Task: estimate the HSE result for SnAgSiAs3 [P1] (remark: doubtful: it includes the strain energy of another functional's geometry).
Answer: energy relative to the composition-weighted average of AgSn2As3 and AgSi2As3 in their Cc forms 2.587 meV atom⁻¹